crystal & space group & method & magnetization M [μ_B/atom] \\
\hline
Ti3GaC & #65 & DFT-r2SCAN & 0.00 \\
K2FeF6 & #12 & r2SCAN+U & 0.44 \\
Cs3LiPu2Cl9 & #164 & r2SCAN+U & 0.73 \\
Rb2CrU3O12 & #166 & r2SCAN+U & 0.11 \\
BaNiHfS3 & #11 & DFT-r2SCAN & 0.01 \\
Sc6AlTe2 & #189 & DFT-r2SCAN & 0.17 \\
Y5Ga2Ge2 & Cmce & DFT-r2SCAN & 0.00 \\
NiGaBO4 & #63 & r2SCAN+U & 0.00 \\
UZr3N4 & P2/c & DFT-r2SCAN & 0.00 \\
MoFeNi6 & P4/mmm & DFT-r2SCAN & 0.75 \\
CeEuO2Br2 & P4mm & r2SCAN+rVV10 & 0.00 \\
RbMnSbTe3 & #11 & r2SCAN+rVV10 & 0.00 \\